DFT results

* La2PdNiGa4 (Amm2), -0.5% uniaxial strain along [010]: PBEsol maximum first-shell bond length around lanthanum 3.420 Å, mean transverse strain ε_trans 0.135 %
* monoclinic MnFe5 (P2/m), +1% isotropic strain within the (010) plane: PBEsol magnetic moment 1.89 μB per atom
* BAlAsSb (P3m1): r2SCAN N(E) within ~0.2 eV of EF 0.225 states/eV per atom, average Fermi velocity 5.351 10⁵ m/s
* tetragonal SrSe2 (I4/mmm): PET-MAD-S 1.6 (machine-learned potential) cell volume per atom 30.5 Å³/atom